Computed values

crystal; case; method; result
gas-phase abstraction reaction of RuH2(PF3)4 with NH2 to give RuH(PF3)4 and NH3; -; ωB97X-D3(BJ); "Hirshfeld stockholder charge on the first product's ruthenium atom -0.03 e; distance between the newly bonded N and H atoms in the second product 1.01 angstrom; second-product Mayer bond order for the newly created N–H bond 1.00; Hirshfeld charge on N in the second product -0.33 e"
abstraction Ru(CH2CHCHCH2)(PhEt)(g) + Br(g) → Ru(cyclo[C(CHCH3)CHCHCHCHCH])(CH2CHCHCH2)(g) + HBr(g); PhEt: ethylbenzene; ωB97X-D3(BJ); "Hirshfeld stockholder charge on the first product's ruthenium atom 0.33 e; distance between the newly bonded Br and H atoms in the second product 1.42 angstrom; second-product Mayer bond order for the newly created Br–H bond 0.99; Hirshfeld charge on Br in the second product -0.10 e"
gas-phase abstraction Ru(chd)(CO)3 + F → Ru(cyclo[CH2CHCHCHCHCH])(CO)3 + HF; chd: 1,3-cyclohexadiene; ωB97X-D3(BJ); "Hirshfeld stockholder charge on the first product's ruthenium atom 0.27 e; distance between the newly bonded F and H atoms in the second product 0.93 angstrom; second-product Mayer bond order for the newly created F–H bond 0.97; Hirshfeld charge on F in the second product -0.22 e"